Simulation summary

monoclinic rubidium promethium yttrium selenide (Rb2PmYSe4) (space group No. 10) by r²SCAN+rVV10 (remark: 4f levels left out) -> calculated minimum direct band gap 2.21 eV
AgCuHgSnTe4 (space group I-4) by GW (G₀W₀@HSE06) -> QP weight at the VBM 0.72, Z_CBM 0.74
ZnBrCl (space group Cmc21) by r²SCAN+rVV10 -> average Bader volume of Zn 12.8 Å3, average Bader volume of Br 37.3 Å3, average Bader volume of Cl 30.4 Å3
monoclinic lithium cerium tin bromide (LiCeSn2Br8) (space group No. 10) by r²SCAN+U -> ΔE_hull 46 meV atom⁻¹, density 4.14 g/cm³